Calculated properties

At the r2SCAN level, AgCuCdSiSe4 (I-4) (lattice fixed to that of AgCuZnSiSe4) shows a mean nearest-neighbour distance of 2.365 Å and an average distance from the Cd site to its 4 nearest neighbors of 2.613 Å.

According to r2SCAN, LaCu2BiO2Se2 (P4mm) ((100) plane strained biaxially by +0.5%) (remark: without LO-TO splitting) has a maximum zone-center phonon frequency (no LO-TO splitting) of 428 cm^-1.